{"formula": "reactant complex of the gas-phase protolysis Ni(tmeda)Cl2 + HN(CH3)2 → Ni(N(CH3)2)(tmeda)Cl + HCl", "case": "triplet; tmeda: tetramethylethylenediamine", "xc": "ωB97X-V", "total Hirshfeld charge on the first reactant's atoms [e]": -0.16, "net spin population on the first reactant's atoms": 1.93}
{"formula": "gas-phase RuHCl3 + AlH3 ligand-exchange product complex before dissociation into RuH2Cl2 and AlH2Cl", "case": "multiplicity = 1", "xc": "ωB97X-D3(BJ)", "total Hirshfeld charge on the first reactant's atoms [e]": -0.17}